Computed values

compound  case  method  Si-Sb WBO (bond to leaving group)  intrinsic atomic orbital (IAO) charge on the Si center [e]  IAO charge on the leaving Sb [e]  Wiberg bond index of the newly formed Si–F bond
first intermediate in the aqueous cleavage of the Si-Sb bond of SiH2(OH)-SbH2 (a cluster model of antimony-doped silicon) by F⁻  3 further explicit waters, etchant at 1 mol/L, associative path; at this point: adduct  ωB97M-V/SMD//B3LYP-D4  0.41  1.28  -0.40  0.50